DFT results

r²SCAN with the gap of HSE06, with independent particles predicts that Be5Ge2N6 (space group P21212) has a largest principal static electronic refractive index n(0) of 2.13 and a single-oscillator energy E0 of 10.3 eV.
r²SCAN with the gap of HSE06, with independent particles predicts that zinc blende gallium phosphide has a largest principal static electronic refractive index n(0) of 2.96 and a single-oscillator energy E0 of 5.3 eV.
r²SCAN+rVV10 with the gap of G₀W₀@r²SCAN, with independent particles predicts that wurtzite beryllium selenide (gap: G0W0) has a largest principal static electronic refractive index n(0) of 2.29 and a single-oscillator energy E0 of 8.4 eV.
r²SCAN with the gap of HSE06, with independent particles gives the lutetium scandium aluminum oxide Lu2ScAlO6 (space group P21/c) a largest principal static electronic refractive index n(0) of 1.98 and a single-oscillator energy E0 of 11.2 eV.
r²SCAN with the gap of HSE06, with independent particles gives Hf3Ti2SiO12 (space group I41/a) a largest principal static electronic refractive index n(0) of 2.16 and a single-oscillator energy E0 of 9.3 eV.
r²SCAN with the gap of HSE06, with independent particles predicts that Be5Si2N6 (space group C222) has a largest principal static electronic refractive index n(0) of 2.04 and a single-oscillator energy E0 of 11.6 eV.
r²SCAN with the gap of HSE06, with independent particles predicts that Ba2Sr2LaAl3Ta2O15 (space group R-3m) has a largest principal static electronic refractive index n(0) of 2.02 and a single-oscillator energy E0 of 9.9 eV.
r²SCAN with the gap of HSE06, with independent particles predicts that SnGeSiO6 (space group P312) has a largest principal static electronic refractive index n(0) of 1.89 and a single-oscillator energy E0 of 11.5 eV.
r²SCAN with the gap of HSE06, with independent particles predicts that Mg2AlTaO6 (space group R3) has a largest principal static electronic refractive index n(0) of 1.89 and a single-oscillator energy E0 of 10.5 eV.
r²SCAN with the gap of HSE06, with independent particles predicts that Sr3Ca3HfSn5O18 (space group P21/m) has a largest principal static electronic refractive index n(0) of 1.96 and a single-oscillator energy E0 of 10.0 eV.
r²SCAN+rVV10 with the gap of HSE06, with independent particles gives Be2SiC2 (space group Ibca) a largest principal static electronic refractive index n(0) of 2.59 and a single-oscillator energy E0 of 7.8 eV.
r²SCAN with the gap of HSE06, with independent particles gives scheelite lutetium niobate a largest principal static electronic refractive index n(0) of 2.16 and a single-oscillator energy E0 of 9.4 eV.
r²SCAN with the gap of HSE06, with independent particles gives 1T-tin diselenide a largest principal static electronic refractive index n(0) of 3.20 and a single-oscillator energy E0 of 3.7 eV.
r²SCAN+rVV10 with the gap of HSE06, with independent particles predicts that BeSi7B55As7 (space group P1) has a largest principal static electronic refractive index n(0) of 2.86 and a single-oscillator energy E0 of 6.5 eV.
r²SCAN with the gap of HSE06, with independent particles gives the lutetium gallium aluminum oxide Lu3Ga2Al3O12 (space group Ia-3d) a largest principal static electronic refractive index n(0) of 1.85 and a single-oscillator energy E0 of 12.0 eV.
r²SCAN with the gap of HSE06, with independent particles predicts that Sr3Ga2O6 (space group I4/mmm) has a largest principal static electronic refractive index n(0) of 1.90 and a single-oscillator energy E0 of 8.9 eV.